DFT results

Calculations on 2H-MoS$_{2}$ (P63/mmc) substitutionally doped with chlorine to 3.7×10²⁰ cm⁻³ (1% of the sulfur sites) (bulk layered crystal, periodic array of neutral dopants, at the undoped r2SCAN+rVV10 lattice, site symmetry m, no spin-orbit coupling) with TASK on r2SCAN+rVV10 geometries (remark: not checked against measurements; another form is close in energy, and other methods may prefer it) yield a calculated mean energy of the second-lowest majority-spin impurity band in the gap above the valence band edge of 1.18 eV, a calculated bottom of the second-lowest majority-spin impurity band in the gap above the valence band edge of 1.12 eV, a calculated top of the second-lowest majority-spin impurity band in the gap above the valence band edge of 1.24 eV, a band filling of the second-lowest majority-channel impurity band inside the gap of 0.0 %, a share on Cl of the second-lowest majority-spin impurity band in the gap of 4 % and a projected weight on the chlorine dopant's neighbours of the second-lowest majority-spin impurity band in the band gap of 44 %.
Calculations on 3C-SiC (F-43m) with Mn on 3.12% of the C sites (1.5×10²¹ cm⁻³) (periodic array of neutral dopants, at the undoped r2SCAN lattice, site symmetry m, no spin-orbit coupling) with HSE06 on r2SCAN geometries (remark: not checked against measurements; another form is close in energy, and other methods may prefer it) yield a calculated mean energy of the second-lowest majority-spin impurity band in the gap above the valence band edge of 0.83 eV, a calculated bottom of the second-lowest majority-spin impurity band in the gap above the valence band edge of 0.76 eV, a calculated top of the second-lowest majority-spin impurity band in the gap above the valence band edge of 0.93 eV, a band filling of the second-lowest majority-channel impurity band inside the gap of 100 %, a share on Mn of the second-lowest majority-spin impurity band in the gap of 69 % and a projected weight on the manganese dopant's neighbours of the second-lowest majority-spin impurity band in the band gap of 5 %.
With HSE06 on r2SCAN geometries, we obtain for rutile GeO$_{2}$ (P42/mnm) doped with Mo on 6.25% of the Ge sites (2.2×10²¹ cm⁻³) (periodic array of neutral dopants, at the undoped r2SCAN lattice, no spin-orbit coupling) (remark: not checked against measurements) a calculated mean energy of the second-lowest majority-spin impurity band in the gap above the valence band edge of 1.99 eV, a calculated bottom of the second-lowest majority-spin impurity band in the gap above the valence band edge of 1.97 eV, a calculated top of the second-lowest majority-spin impurity band in the gap above the valence band edge of 2.07 eV, a band filling of the second-lowest majority-channel impurity band inside the gap of 100 %, a share on Mo of the second-lowest majority-spin impurity band in the gap of 68 % and a projected weight on the molybdenum dopant's neighbours of the second-lowest majority-spin impurity band in the band gap of 23 %.
With TASK on r2SCAN geometries, we obtain for β-Ga2O3 (C2/m) with Mn on 4.17% of the Ga sites (1.6×10²¹ cm⁻³) (periodic array of neutral dopants, site beside 6 O, at the undoped r2SCAN lattice, site symmetry m, no spin-orbit coupling) (remark: not checked against measurements; another form is close in energy, and other methods may prefer it) a calculated mean energy of the second-lowest majority-spin impurity band in the gap above the valence band edge of 1.72 eV, a calculated bottom of the second-lowest majority-spin impurity band in the gap above the valence band edge of 1.65 eV, a calculated top of the second-lowest majority-spin impurity band in the gap above the valence band edge of 1.78 eV, a band filling of the second-lowest majority-channel impurity band inside the gap of 100 %, a share on Mn of the second-lowest majority-spin impurity band in the gap of 57 % and a projected weight on the manganese dopant's neighbours of the second-lowest majority-spin impurity band in the band gap of 36 %.
With TASK on r2SCAN geometries, we obtain for InP (F-43m) with Ti replacing 3.12% of the In atoms (6.1×10²⁰ cm⁻³) (periodic array of neutral dopants, at the undoped r2SCAN+rVV10 lattice, site symmetry -42m, no spin-orbit coupling) (remark: not checked against measurements; another form is close in energy, and other methods may prefer it) a calculated mean energy of the second-lowest majority-spin impurity band in the gap above the valence band edge of 1.52 eV, a calculated bottom of the second-lowest majority-spin impurity band in the gap above the valence band edge of 1.48 eV, a calculated top of the second-lowest majority-spin impurity band in the gap above the valence band edge of 1.55 eV, a band filling of the second-lowest majority-channel impurity band inside the gap of 0.0 %, a share on Ti of the second-lowest majority-spin impurity band in the gap of 79 % and a projected weight on the titanium dopant's neighbours of the second-lowest majority-spin impurity band in the band gap of 3 %.